DFT results

We ran r2SCAN+rVV10 on the reaction [C2H3O2]* + WF6 → F* + [C2H3O2]WF5* at a full inhibitor layer of acetic acid (bound by AcOH → C2H3O2* + ½ H2; 7.4 per nm²), less one molecule per cell, on bare tungsten(110) (1.48 nm² cell) (remark: not checked against measurements; a higher saddle may lie on the way; an unconfirmed saddle) and found that its transition-state energy (relative to the separated reactants) is 1.55 eV.